compound, symmetry, system, theory, remark, result
Ba-site-substituted BaTiO₃ in the perovskite structure (6 Ca per 8 f.u.), -, "single SQS, zero stress, space group P42mc, pseudocubic axes a ≤ b ≤ c", LDA, not checked against measurements, unit cell parameter a 3.815 Å; unit cell parameter b 3.815 Å; c-axis length 3.849 Å; volume per formula unit 56.01 Å^3
interstitial H in amorphous InGaZnO₄ (cooling rate of 270 × 10¹² K/s), -, -, HSE06, a learned potential made the glass; not checked against measurements, "site-to-site spread (SD) of the lowest single-hop O–O proton transfer barrier, q = +1 0.29 eV"
"hydroxylated bixbyite Y2O3(111), with 3.1 bridging OH per nm²", -, -, r2SCAN on r2SCAN+rVV10 geometries, -, "ion-clamped dielectric constant in the middle of a thin slab, in the out-of-plane direction 3.9"
cobalt disilicide, Fm3̄m, Na diffusing interstitially, r²SCAN, -, net Bader charge of the Na atom in the transition state 0.74 e; Na magnetic moment at the saddle point 0.0 μ_B; saddle-point relaxation volume 19.4 Å^3; minimum Na-Si distance at the transition state 2.45 Å; minimum Na-Co distance at the transition state 2.63 Å
amorphous Al₂O₃ with 7.2 OH groups/nm², -, "surface Al atom (bonded to 5 O, and to F of the adsorbate; 1.9 Å below the adsorbate-free surface's top heavy atom) beside intact adsorbed XeF2, θ = 0.90 nm⁻²", r2SCAN on r2SCAN+rVV10 geometries, "one small patch, and a learned potential made the glass; the surface is metastable, as it has a lower form; at best metastable, as a reacted form is lower", "Al Bader charge (ground state) 2.53 e; Q_Bader of Al (final state, incl. core-hole charge) 2.98 e"
β-Si₃N₄ (0001) facet functionalized with NH₂ at 6.0/nm² and NH at 6.0/nm², -, "C atom (in C5H13O2Si; bonded to 2 H, C and Si) of the adsorbed product of the step N-H* + Si(nPr)(OMe)3 → N-Si(nPr)(OMe)2* + MeOH, θ = 0.67 nm⁻²", r2SCAN on r2SCAN+rVV10 geometries, the product may have lower forms, "C Bader charge (ground state) -0.66 e; Q_Bader of C (final state, incl. core-hole charge) -1.38 e; change in adsorbate Bader electron population from the ground state to the core-hole state (overestimates electron transfer) 0.10"
interstitial C at the coincidence interface of C54 TiSi2(001) with Ru(0001), -, "most stable site, one solute atom per 0.79 nm², matched at 1:3 surface cells, rotated by 29.9°, Ru strained by 2% and 1.4%, with a the shortest axis and c the longest", r²SCAN, "an idealized interface, with no sites tried inside the Ru", closest C-Si separation at the solute atom 1.93 Å; closest C-Ti separation at the solute atom 2.50 Å; net Bader charge of the C solute -2.69 e; Voronoi volume VV of solute C 9.0 Å^3
porous carbon-doped oxide (SiCOH) with a methyl-to-silicon ratio of 2:3 (Si₂₇C₁₈O₄₅H₅₄ supercell), -, "one triplet O2 molecule, lowest-energy interstitial site of one cell, centre 2.89 Å from the nearest pristine host atom, shortest contact with the host O···H 2.77 Å", PBE0-D3(BJ) on r2SCAN+rVV10 geometries, not checked against measurements; the glass is a bond-switching model; the search can miss sites where the gas takes an electron or reacts, "binding energy of the dissolved species in the host (free gas as zero, negative if bound) -0.17 eV"
m-zirconia, -, "F-vacancy pair (F_O–V_O), charge 0, spin 1/2, on the O site with 4 Zr at a mean 2.21 Å and the O site with 3 Zr at a mean 2.09 Å, about C1 symmetry, nucleus: F with 3 Zr at 2.14 to 2.27 Å, part of the defect, 2.23 Å from the atom with the most spin", PBEsol on HSE06 geometries, -, integrated spin magnetization in the atom's Voronoi volume 0.037 electrons
diamond cubic silicon, -, "C-C pair (C_Si–Cᵢ), charge -1, spin 1/2, about C2v symmetry, nucleus: Si with 4 Si at 2.34 to 2.35 Å, 4.43 Å from the atom with the most spin, mean of 4 alike", HSE06, -, integrated spin magnetization in the atom's Voronoi volume 0.013 electrons; net s-electron spin within the atom's projector augmented-wave sphere 0.001 electrons; p-orbital spin population in the atom's PAW sphere 0.004 electrons
removal of one neutral bromine atom from TeBr₄⁺ in vacuum to leave TeBr₃⁺, -, -, ωB97M-V//ωB97X-D3(BJ), not checked against measurements, 0 K dissociation energy 0.06 eV
electron-impact ion-pair formation from gas-phase Co(OAc) giving Co⁺ + OAc⁻, -, -, ωB97M-V//ωB97X-D3(BJ), not checked against measurements, thermodynamic threshold energy at 0 K 8.12 eV